DFT results

P-4m2 InAlP2 with 6.8×10²⁰ Cd atoms/cm³ occupying 6.25% of the Al positions, ordered alloy, neutral dopants in a periodic supercell, undoped r2SCAN lattice parameters, without SOC
functional: HSE06 on r2SCAN geometries
remark: not checked against measurements
rigid-band EV − EF of the undoped host at the same hole density: 0.219 eV
Fermi-level DOS of the undoped crystal in the rigid-band approximation (RBA) at the same hole density p: 6.5e+21 per eV per cm³

free-standing SnO2 in the rutile structure (P42/mnm, (110) slab, thickness = 6 cation layers), 2×1, bare, 1 Ti for Sn per cell (43 Å²), dopants in the topmost cation layer
functional: PBEsol on r2SCAN+rVV10 geometries
remark: the same calculation in r2SCAN+rVV10 missed its lab check
dopant segregation energy from the center of the film (negative when segregation is favored): -0.521 eV per Ti